DFT results

polar orthorhombic (Pca21) Hf0.5Zr0.5O2 with Mg on 3.12% of the cation sites and compensating vacancies on 1.56% of the O sites, (111) film at +1% biaxial strain, one quasi-random Zr16Hf15MgO63 cell
functional: r2SCAN+rVV10
mean Z* of Mg: 2.26 e
mean Z* of Hf: 5.21 e
mean Z* of Zr: 5.30 e
mean Z* of O: -2.62 e

tetragonal (P42/nmc) ZrO2 with Mg on 6.25% of the cation sites and compensating vacancies on 3.12% of the O sites, clamped to the polar phase's (001) plane at -2% biaxial strain, in its own lowest orientation, one quasi-random Zr30Mg2O62 cell
functional: r2SCAN+rVV10
mean Z* of Mg: 2.27 e
mean Z* of Zr: 5.36 e
mean Z* of O: -2.67 e

Mg-doped tetragonal (P42/nmc) Hf0.5Zr0.5O2 with Mg on 6.25% of cation sites and compensating vacancies on 3.12% of O sites, +2% biaxial strain relative to the polar phase's (001) plane, lowest-energy orientation for this phase, one Hf15Zr15Mg2O62 SQS cell
functional: r2SCAN+rVV10
remark: the tetragonal cell is distorted, and is tetragonal only on average
mean Z* of Mg: 2.26 e
mean Z* of Hf: 5.15 e
mean Z* of Zr: 5.27 e
mean Z* of O: -2.59 e

Mg-doped tetragonal (P42/nmc) HfO2 with Mg on 3.12% of cation sites and compensating vacancies on 1.56% of O sites, unstressed, disorder represented by a single Hf31MgO63 quasirandom cell
functional: r2SCAN+rVV10
remark: the tetragonal cell is distorted, and is tetragonal only on average; the cell is held, and may deform if free
mean Z* of Mg: 2.28 e
mean Z* of Hf: 5.22 e
mean Z* of O: -2.61 e